PET-OMat-S (machine-learned potential) predicts that Sc2TiNbGe2 [P-4m2, tetragonal] has a single-crystal elastic constant C44 of 55.98 GPa and a Hill-averaged Poisson ratio of 0.299.
PET-OMat-S (machine-learned potential) predicts that V2Ru3 [I4/mmm, tetragonal] has a single-crystal elastic constant C44 of 78.85 GPa, a Hill-averaged Poisson ratio of 0.327, a polycrystalline P-wave velocity of 6.011 km/s, a shear sound speed (polycrystalline) of 3.046 km/s and a Debye temperature from elastic constants of 423.3 K.
HSE12s predicts that ZnNi2Cu3 [P6/mmm, hexagonal] has a single-crystal elastic constant C44 of 45.32 GPa, a Hill-averaged Poisson ratio of 0.311, a polycrystalline P-wave velocity of 4.863 km/s, a shear sound speed (polycrystalline) of 2.545 km/s and a Debye temperature from elastic constants of 360.8 K.
PET-OMat-S (machine-learned potential) predicts that MgTlAsCl6 [P312, trigonal] has a single-crystal elastic constant C44 of 6.08 GPa, a Hill-averaged Poisson ratio of 0.319, a polycrystalline P-wave velocity of 2.945 km/s, a shear sound speed (polycrystalline) of 1.518 km/s and a Debye temperature from elastic constants of 162.8 K.
PET-OMat-S (machine-learned potential) gives RbCs5P2 [P3m1] a single-crystal elastic constant C44 of 3.51 GPa and a Hill-averaged Poisson ratio of 0.382.
GFN1-xTB (tight binding) predicts that Al3PAs2 [I-4m2, tetragonal] has a single-crystal elastic constant C44 of 41.19 GPa, a Hill-averaged Poisson ratio of 0.301, an empirically predicted hardness H_V of 4.720 GPa, a polycrystalline P-wave velocity of 5.716 km/s, a shear sound speed (polycrystalline) of 3.047 km/s and a Debye temperature from elastic constants of 364.4 K.
PET-OMat-S (machine-learned potential) gives Y4AgAl3 [I4/mmm] a single-crystal elastic constant C44 of 55.20 GPa, a Hill-averaged Poisson ratio of 0.330, a polycrystalline P-wave velocity of 4.487 km/s, a shear sound speed (polycrystalline) of 2.258 km/s and a Debye temperature from elastic constants of 262.0 K.
PET-OMat-S (machine-learned potential) gives BaCuGaSi2 [I-4m2] a single-crystal elastic constant C44 of 43.44 GPa, a Hill-averaged Poisson ratio of 0.279, a polycrystalline P-wave velocity of 4.622 km/s, a shear sound speed (polycrystalline) of 2.558 km/s and a Debye temperature from elastic constants of 311.5 K.